DFT results

Crystal	Space group	Case	Theory	Calculated band gap [eV]
Cr1 Fe1 Si2 Y1	I-4m2, #119	(100) surface plane, 7.7-Å-thick slab	PBEsol+DMFT	0.0